gas-phase reaction SnH3(iPr) → SnH2 + C3H8 by r2SCAN-D4//PBE0-D3(BJ) (remark: not checked against measurements) => activation enthalpy at 298 K (one step) 190.8 kJ/mol
thermal ALD of Cu on Cu(111) from [CuCl]3, then NH3, then H2, doses: 10 Pa for 2 s then 100 Pa for 10 s then 100 Pa for 10 s, with 5 s purges by a mean-field microkinetic model on rev-vdW-DF2 (worse than guessing on published processes) (remark: this model missed its lab check; growth may be false or begin too cold, as the functionals may put it too far downhill; no growth of Cu; that may be false, as this functional puts deposition too far uphill) => net Cu growth per cycle (100 °C) 0.030 atoms/nm²
bare Rh(111), C atom (in C2H6N; bonded to 3 H and N; one of 2 alike) of reacted Ta(NMe2)5 (split into C8H24N4Ta (on Rh) and C2H6N (on Rh)), coverage 1.01 per nm² by RPBE ΔSCF on r2SCAN+rVV10 geometries (remark: its lab check passed, but had no case like this; other products may be lower) => core-level C 1s binding energy (from the Fermi level, calibrated to one measured line) 285.19 eV
CH3CH(CH3)CH3 adsorbed at the Ru/Si-terminated (110) face of CsCl-type RuSi by optB88-vdW//rev-vdW-DF2 (remark: the same calculation in rev-vdW-DF2 missed its lab check on binding energies) => harmonic free energy of adsorption at 10 Pa (200 °C) 0.54 eV, harmonic free energy of adsorption at 10 Pa (300 °C) 0.77 eV, harmonic free energy of adsorption at 10 Pa (400 °C) 0.99 eV
trisilylamine adsorbed on chlorinated monoclinic HfO2(-111), with 2.3 terminal Cl and 6.9 bridging Cl per nm², molecular adsorption, coverage 0.76 nm⁻² by r2SCAN+rVV10 => deformation energy of the surface 0.00 eV, deformation energy of the adsorbate 0.01 eV, interaction energy of the deformed adsorbate and surface -0.45 eV, nonlocal dispersion term of the adsorption energy -0.33 eV
amorphous InGaZnO4, O atom (bonded to 2 In and 2 Ga; 3.08 Å from the defect) at interstitial H (charge +1; as a hydroxyl; nearest metals Zn at 2.2 Å, In at 2.6 Å, Ga at 2.7 Å, In at 2.8 Å and Ga at 2.9 Å) by LAK on r2SCAN geometries (remark: such values missed their lab check; a learned potential made the glass) => quadrupole coupling C_Q of ¹⁷O -2.54 MHz
Al(Me-amd)(C2H5) adsorbed on Al-terminated RuAl(100), Me-amd: N,N'-dimethylacetamidinate by rev-vdW-DF2 => shortest bond from adsorbate Al to surface Al 2.57 Å, shortest bond from adsorbate N to surface Al 2.03 Å, shortest bond from adsorbate C to surface Al 2.04 Å, longest Al-C bond length within the adsorbate 2.49 Å, longest C-C bond length within the adsorbate 1.54 Å, Al-N bond length within the adsorbate 1.95 Å
Si(100)-(2×1):Cl with one Cl on each dimer atom, etch step (*Si)2(*SiCl)Si• + F2(g) → (*Si)2(*SiCl)SiF + F(g) (the dangling bond taking F from F2), lateral cell area of 1.18 nm² by HSE06-D3(BJ)//r2SCAN+rVV10 (remark: this method missed its lab check on barriers; its electronic state is in doubt; no saddle was found; other bonds change too; semilocal DFT tends to lower or remove radicals' barriers) => overall barrier (largest rise from any state to a later one, desorption included) 3.32 eV
anatase TiO2 with 1 Sn for Ti in 8 formula units, (001) film at +2% biaxial strain, space group P-42m, the ideal anatase cell's axes a ≤ b by DFT-LDA (remark: the same calculation in r2SCAN+rVV10 missed its lab check; functionals disagree on whether it's polar; r2SCAN+rVV10 missed a lab check of how strain shifts anatase's soft mode) => soft-mode frequency along a 91 cm-1, soft-mode frequency along b 91 cm-1, soft-mode frequency along c 310 cm-1, soft-mode share of the ionic permittivity along a 0.44, soft-mode share of the ionic permittivity along b 0.44, soft-mode share of the ionic permittivity along c 0.27
gaseous AlMeCl2, name: dichloro(methyl)aluminium by CCSD(T)//ωB97X-D3(BJ) (remark: not checked against measurements) => adiabatic electron affinity 0.81 eV, anion vertical detachment energy 1.92 eV
pristine Mo(110), reaction [C4H7O]* + Mo(PhEt)2 → [C4H7O]Mo(PhEt)* + PhEt (Mo(PhEt)2 = bis(ethylbenzene)molybdenum) at a full inhibitor layer of butanal (bound by butanal → C4H7O* + ½ H2; 5.9 per nm²), surface cell area 1.54 nm², p = 10 Pa by transition-state theory on r2SCAN+rVV10 (remark: not checked against measurements; a higher saddle may lie on the way; from a constrained structure, not a true saddle; the true top may be higher; with estimated vibrations) => log10 of the prefactor of the reaction from the adsorbed state in s⁻¹ (250 °C) 12.5, log10 of the rate constant of the reaction from the adsorbed state in s⁻¹ (250 °C) -18.9
In2O3 in the amorphous phase, H atom (neighbours In at 1.92 Å (which has 6 O), In at 1.93 Å (5 O); nearest O at 2.41 and 2.60 Å) at an O vacancy holding one H (charge -1; as H on metal; the missing O was bonded to 3 In; nearest metals In at 1.8 Å, In at 1.9 Å, In at 2.2 Å, In at 3.5 Å and In at 3.5 Å) by HSE06 on r2SCAN geometries (remark: such values missed their lab check, which had only other elements; a learned potential made the glass; it may ionize in a larger cell; metals trap two of the electrons, and in HSE06 such forms are almost never as stable as charge +1) => quadrupole coupling C_Q of ²H 0.044 MHz, field-gradient asymmetry η 0.45
an adatom of Al on free-standing monolayer GaS by HSE (remark: such sites, shapes and spins missed their lab check) => net spin moment (charge +2) 1 μB, distance from the Al atom to its nearest neighbour, S (charge +2) 2.39 Å, height of the Al atom above the sheet's outer atomic plane (charge +2) 1.30 Å, Bader charge of the Al atom (charge +2) 1.60 e, net spin moment (charge +1) 0.0 μB, distance from the Al atom to its nearest neighbour, S (charge +1) 2.86 Å
Σ3 (112) symmetric tilt grain boundary about the [1-10] axis in CsCl-type NiAl, with Mo substituting for Al, 2.49 at/nm² of solute by r2SCAN + Landauer transport (remark: this method missed its lab check on pure metals' clean boundaries; may not be converged) => specific resistance added to the clean boundary's 0.542 fΩ m², specific resistance 0.833 fΩ m², mean electron reflection probability 46.6 %, Landauer conductance per area 0.5592 ×10¹⁵ S/m²
stack of HfO2/nitrided SiO2 on Si(001), interface 4, the lower (001) face of Si against SiO2 by HSE (remark: one small model of the interface; this method missed its lab check) => valence band offset (VBM of Si less that of amorphous SiO2) 3.95 eV, conduction band offset (CBM of amorphous SiO2 less that of Si) 2.40 eV
isolated neutral Ba–Re atom pair, lowest electronic state found, classical scattering, repulsive part of the potential, Ba projectile on a stationary Re target, lab-frame energy by scalar-relativistic r2SCAN (remark: not checked against measurements) => nuclear stopping cross section (at 174 eV) 479 eV Å², nuclear stopping cross section (at 521 eV) 958 eV Å², nuclear stopping cross section (at 1737 eV) 1860 eV Å², nuclear stopping cross section (at 5212 eV) 3150 eV Å²
amorphous In-Zn mixed oxide with a molar In-to-Zn ratio of 1:3, O atom (bonded to 2 In and 2 Zn at 1.98 to 2.29 Å), quenched sample no. 1, free of defects by HSE06 on r2SCAN geometries (remark: such values missed their lab check; a learned potential made the glass) => quadrupole coupling C_Q of ¹⁷O 3.33 MHz
single Re atom on unsupported 1H-phase WS2 monolayer with one W atom removed by r2SCAN+rVV10 (remark: this method missed its lab check) => energy relative to bulk Re (at its deepest site) -4.86 eV, energy relative to an adatom on the pristine sheet (at its deepest site) -11.67 eV
α-aluminium fluoride, magnesium at an interstitial site (Mg_{i}), growth conditions chosen to minimise the dopant's formation energy, Mg chemical potential -1.19 eV referenced to the element by r2SCAN with HSE06 band edges (remark: a lower state may be missing; an unsure finite-size correction; not checked against measurements) => formation energy with Fermi level at valence band top (charge +2) -11.08 eV, formation energy with Fermi level in mid gap -0.57 eV
the reaction NbF5(g) + 13/4 SiH4(g) → NbSi2(s) + 5/4 SiF4(g) + 13/2 H2(g) by r2SCAN+rVV10//rev-vdW-DF2 (remark: this method missed its lab check, putting depositions too far uphill) => electronic reaction energy -3.97 eV, reaction free energy with each gas at 1 bar (200 °C) -5.62 eV, reaction free energy with each gas at 1 bar (300 °C) -5.93 eV, reaction free energy with each gas at 1 bar (400 °C) -6.25 eV
(Y, Cl) co-doped anatase TiO2 (1 Y_Ti + 1 Cl_O in 8 f.u.), minimum-energy configuration among those examined, at zero applied stress by DFT-LDA (remark: the same calculation in r2SCAN+rVV10 missed its lab check; these methods wrongly put other TiO2 phases below rutile) => energy relative to the rutile phase 76.6 meV per formula unit
Langmuir–Hinshelwood step cyclo[C(CHC)CH(O)CHCHCHCH](a) + O(a) → cyclo[C(CHC)CH(O)CHCCHCH](a) + OH(a) over Ru(10-11) by r2SCAN+rVV10//rev-vdW-DF2 (remark: not checked against measurements) => reaction energy (each species adsorbed separately) 0.52 eV
single interstitial K atom in a-Zn2SiO4, charge state +1, averaged over cells by r2SCAN+rVV10 on r2SCAN geometries (remark: not checked against measurements; a learned potential made the glass; a lower path may be missing) => barrier to migrate 10 Å from its lowest site 2.54 eV
amorphous In-Zn oxide (In:Zn = 1:2), O atom (bonded to 1 In and 3 Zn; 2.75 Å from the defect) at an O vacancy holding two H (charge 0; as two H on metals; the missing O was bonded to 2 In and 2 Zn; nearest metals Zn at 1.9 Å, In at 2.1 Å, In at 2.2 Å, Zn at 3.0 Å and Zn at 3.3 Å) by r²SCAN (remark: such values missed their lab check; a learned potential made the glass) => quadrupole coupling C_Q of ¹⁷O -2.40 MHz, field-gradient asymmetry η 0.73
Cu3Al (No. 59), cell chosen so that a < b by r2SCAN + Boltzmann transport (remark: this method missed its lab check) => phonon-limited resistivity at 373 K (along a) 4.50 μΩ cm, phonon-limited resistivity at 373 K (along b) 6.71 μΩ cm, phonon-limited resistivity at 373 K (along c) 6.68 μΩ cm, phonon-limited resistivity at 373 K (averaged over directions) 5.76 μΩ cm
fragmentation of MnH into manganese and hydrogen atoms in the vapor phase by r2SCAN-D4//ωB97X-D3(BJ) (remark: not checked against measurements; a ground state's spin is unsure) => bond dissociation energy at 0 K 2.03 eV
hydroxylated m-ZrO2(-111) surface (4.5 bridging OH/nm²), reaction O-[C4H12NSi]* + Hf(NMe2)4 → O-Hf(NMe2)3* + [C4H12NSi]NMe2* (Hf(NMe2)4 = tetrakis(dimethylamido)hafnium) at a full inhibitor layer of bis(dimethylamino)dimethylsilane (bound by SiMe2(NMe2)2 + H* → SiC4H12N* + C2H7N; 2.3 per nm²), less one molecule per cell,, lateral cell area: 1.33 nm² by rev-vdW-DF2//r2SCAN+rVV10 (remark: not checked against measurements) => reaction energy (from the separated reactants to the adsorbed products) 0.64 eV
an isolated pair of neutral Se and Cs atoms, lowest electronic state found, head-on collision, by centre-of-mass energy by scalar-relativistic MP2 (remark: not checked against measurements) => distance of closest approach (at 1 eV) 2.172 Å, distance of closest approach (at 3 eV) 2.048 Å, distance of closest approach (at 10 eV) 1.811 Å, distance of closest approach (at 30 eV) 1.535 Å, distance of closest approach (at 100 eV) 1.219 Å, distance of closest approach (at 300 eV) 0.937 Å
CCCHCC adsorbed on the Al/Co-terminated CoAl(110) surface by RPBE//rev-vdW-DF2 (remark: the same calculation in rev-vdW-DF2 missed its lab check) => formation energy (against CH4(g) and H2(g)) 8.46 eV
In-Ga-Zn oxide (amorphous, 5:1:6 metal atomic ratio), Zn atom (bonded to 4 O; 3.74 Å from the defect) at an O vacancy holding one H (charge +1; as H on metal; the missing O was bonded to 1 In, 1 Ga and 1 Zn; nearest metals Ga at 1.8 Å, Zn at 2.0 Å, In at 2.5 Å, Zn at 3.3 Å and In at 3.8 Å) by r²SCAN (remark: not checked against measurements; a learned potential made the glass; without the cell's charged background, about 0.2 eV higher per unit of positive charge; with the core hole its sign may differ) => initial-state Zn 1s binding-energy shift (relative to its element's mean in the defect-free film) 0.15 eV, initial-state Zn 1s binding-energy shift (relative to the same atom without the defect) -0.06 eV
niobium arsenide (NbAs) (No. 109), free-standing (001) nanofilm (thickness 1.77 nm), 12 atomic planes, different top and bottom terminations (top: Nb), ordered array of 8.3 N adatoms per nm² on the upper surface by PBEsol on rescaled r2SCAN geometries (remark: this method missed its lab check on elements' work functions) => work function (mean of the top and bottom faces) 5.86 eV
magnesium aluminate spinel, copper incorporated on the aluminum sublattice (Cu_{Al}) by DD-RSH-CAM (remark: this method missed its lab check) => lowest stable charge -2 e